diffusion of the pair of substitutional Cl and a vacancy on Si sites along the (112)[1-10] symmetric tilt grain boundary in C11b MoSi2 by RPBE (remark: not checked against measurements) => defect formation energy at the boundary minus that of the same defect in bulk MoSi2 -2.16 eV